Calculations on Y2Fe2RhIr2B4 (Fmmm, No. 69) with DFT-r2SCAN yield a nearest-neighbour bond length d(Fe–B) of 1.98 Å, a nearest-neighbour bond length d(Ir–B) of 2.20 Å, a nearest-neighbour bond length d(Rh–B) of 2.20 Å and a nearest-neighbour bond length d(Y–B) of 2.83 Å. Calculations on Na5Mg2Tl4 (P2/m) with DFT-r2SCAN yield a shortest Mg–Mg bond length of 3.01 Å, a nearest-neighbour bond length d(Mg–Tl) of 3.03 Å, a nearest-neighbour bond length d(Na–Tl) of 3.25 Å and a nearest-neighbour bond length d(Na–Mg) of 3.26 Å. With DFT-r2SCAN, we obtain for ErRhSn (P-62m, No. 189) a nearest-neighbour bond length d(Rh–Sn) of 2.73 Å and a nearest-neighbour bond length d(Er–Rh) of 2.96 Å. With r2SCAN+rVV10, we obtain for K2NbI4Br2 (C2/m, No. 12) a nearest-neighbour bond length d(Nb–Br) of 2.54 Å, a nearest-neighbour bond length d(Nb–I) of 2.81 Å and a nearest-neighbour bond length d(K–Br) of 3.48 Å. With DFT-r2SCAN, we obtain for Sr2CaWO6 (I4/m) a nearest-neighbour bond length d(W–O) of 1.92 Å, a nearest-neighbour bond length d(Ca–O) of 2.25 Å and a nearest-neighbour bond length d(Sr–O) of 2.59 Å. Calculations on RbTlMn2Br8 (P-3, No. 147) with r2SCAN+U+rVV10 yield a nearest-neighbour bond length d(Mn–Br) of 2.43 Å, a nearest-neighbour bond length d(Tl–Br) of 2.77 Å and a nearest-neighbour bond length d(Rb–Br) of 3.85 Å. With DFT-r2SCAN, we obtain for NiMn3Cr8S16 (R3m, No. 160) a nearest-neighbour bond length d(Ni–S) of 2.30 Å, a nearest-neighbour bond length d(Mn–S) of 2.36 Å and a nearest-neighbour bond length d(Cr–S) of 2.40 Å. Calculations on La6SiSb2Se3 (C2/m) with r2SCAN+rVV10 yield a nearest-neighbour bond length d(La–Si) of 3.04 Å, a nearest-neighbour bond length d(La–Se) of 3.08 Å and a nearest-neighbour bond length d(La–Sb) of 3.17 Å. Calculations on ScSi2 (I4_1/amd, No. 141) with DFT-r2SCAN yield a shortest Si–Si bond length of 2.36 Å and a nearest-neighbour bond length d(Sc–Si) of 2.73 Å. With DFT-r2SCAN, we obtain for Rh5Al2Si (Pbam, No. 55) a nearest-neighbour bond length d(Rh–Si) of 2.36 Å and a nearest-neighbour bond length d(Rh–Al) of 2.50 Å. With r2SCAN+rVV10, we obtain for Rb5AuCl4 (I4/mmm, No. 139) a nearest-neighbour bond length d(Rb–Cl) of 3.25 Å and a nearest-neighbour bond length d(Rb–Au) of 3.30 Å. Calculations on NaBiMgBr6 (P-31c, No. 163) with r2SCAN+rVV10 yield a nearest-neighbour bond length d(Mg–Br) of 2.68 Å, a nearest-neighbour bond length d(Bi–Br) of 2.86 Å and a nearest-neighbour bond length d(Na–Br) of 2.96 Å. With DFT-r2SCAN, we obtain for Sc2MgZr (P4mm, No. 99) a nearest-neighbour bond length d(Sc–Zr) of 3.14 Å, a nearest-neighbour bond length d(Mg–Zr) of 3.19 Å and a nearest-neighbour bond length d(Sc–Mg) of 3.21 Å. Calculations on ZrFeAl2 (P2_1/m, No. 11) with DFT-r2SCAN yield a nearest-neighbour bond length d(Fe–Al) of 2.48 Å and a nearest-neighbour bond length d(Zr–Fe) of 2.71 Å. With DFT-r2SCAN, we obtain for Rb2LiGa3F12 (R-3m, No. 166) a nearest-neighbour bond length d(Ga–F) of 1.82 Å, a nearest-neighbour bond length d(Li–F) of 2.01 Å and a nearest-neighbour bond length d(Rb–F) of 2.97 Å. Calculations on C4H11B10ClNO3Re (P1) with r2SCAN+rVV10 yield a nearest-neighbour bond length d(H–C) of 1.08 Å, a nearest-neighbour bond length d(C–O) of 1.13 Å, a nearest-neighbour bond length d(N–O) of 1.15 Å, a nearest-neighbour bond length d(H–B) of 1.18 Å, a shortest B–B bond length of 1.73 Å and a nearest-neighbour bond length d(N–Re) of 1.80 Å.